First-principles data

orthorhombic La4GeTe3 in No. 65, (2 0 1) surface plane
functional: r2SCAN+rVV10
surface energy: 0.7 J m⁻²

ZnCrF5 in C2/c, (10-1) surface
functional: r2SCAN+U
surface energy: 0.6 J m⁻²

tetragonal magnesium indium sulfide in No. 91, (1 0 0) surface plane
functional: r2SCAN+rVV10
remark: may be polar
surface energy: 0.8 J m⁻²

cubic La3ZrPd12 in No. 229, (1 0 0) surface plane
functional: r2SCAN
surface energy: 1.5 J m⁻²

rhombohedral Ti3Ru4Si in No. 166, (11-20) surface plane
functional: r2SCAN
surface energy: 2.8 J m⁻²

monoclinic calcium gallate in No. 11, (1 0 2) surface plane
functional: r2SCAN
surface energy: 1.1 J m⁻²

rhombohedral MgZr3Co8 in No. 160, (02-21) surface plane
functional: r2SCAN
surface energy: 2.4 J m⁻²

Mn3FeGe2 in Amm2, (100) surface
functional: r2SCAN
surface energy: 1.1 J m⁻²

trigonal Rh2Ag in No. 164, (01-12) surface plane
functional: r2SCAN
surface energy: 1.7 J m⁻²

AgCN in R3m, (11-20) surface
functional: r2SCAN+rVV10
surface energy: 0.2 J m⁻²

Li10BaMg2 in Fmmm, (001) surface
functional: r2SCAN
surface energy: 0.4 J m⁻²

cubic CdGa5O8 in No. 216, (1 1 1) surface plane
functional: r2SCAN
surface energy: 0.3 J m⁻²

monoclinic Ba5Ce4ZrO15 in No. 12, (1 0 1) surface plane
functional: r2SCAN
surface energy: 0.9 J m⁻²

hexagonal Ga2BP3O12 in No. 176, (10-12) surface plane
functional: r2SCAN
surface energy: 0.9 J m⁻²

tetragonal Ag2BeSiTe4 in No. 82, (1 1 0) surface plane
functional: r2SCAN+rVV10
surface energy: 0.6 J m⁻²

KCuZrSe3 in Cmcm, (010) surface
functional: r2SCAN
surface energy: 0.3 J m⁻²

Y5BeS4 in I4/m, (110) surface
functional: r2SCAN
surface energy: 0.9 J m⁻²

orthorhombic BaAg2SiS4 in No. 23, (1 0 0) surface plane
functional: r2SCAN
remark: perhaps lowered by a distortion
surface energy: 0.4 J m⁻²

rhombohedral Lu3Fe7Co2 in No. 166, (10-14) surface plane
functional: r2SCAN
surface energy: 2.1 J m⁻²

cubic Zr3AlO in No. 221, (1 0 0) surface plane
functional: r2SCAN
surface energy: 1.3 J m⁻²

trigonal Nb3W2Mo4 in No. 164, (01-11) surface plane
functional: r2SCAN
surface energy: 3.2 J m⁻²

orthorhombic KU2P3O14 in No. 60, (1 0 1) surface plane
functional: r2SCAN
surface energy: 0.7 J m⁻²

tetragonal AgCu2SbSe4 in No. 121, (1 0 2) surface plane
functional: r2SCAN
surface energy: 0.3 J m⁻²

Hf3Co8Cu in R3m, (10-11) surface
functional: r2SCAN
surface energy: 2.4 J m⁻²

orthorhombic Mg5Rh6Ge in No. 71, (0 0 1) surface plane
functional: r2SCAN
surface energy: 1.7 J m⁻²

hexagonal Mg8ZnN6 in No. 193, (11-20) surface plane
functional: r2SCAN
surface energy: 1.4 J m⁻²

Cs6PbSe4 in P63mc, (10-10) surface
functional: r2SCAN+rVV10
surface energy: 0.2 J m⁻²

orthorhombic MgAg5Al2 in No. 42, (1 1 1) surface plane
functional: r2SCAN
surface energy: 0.9 J m⁻²

hexagonal CaPd6Sb4 in No. 187, (10-12) surface plane
functional: r2SCAN
surface energy: 0.8 J m⁻²

tetragonal CdZnGe2P4 in No. 82, (1 2 1) surface plane
functional: r2SCAN+rVV10
surface energy: 1.0 J m⁻²

Pr4Ni3C5 in C2/m, (100) surface, no spin
functional: r2SCAN
surface energy: 1.5 J m⁻²

orthorhombic Cu2Al in No. 63, (0 0 1) surface plane
functional: r2SCAN
surface energy: 1.3 J m⁻²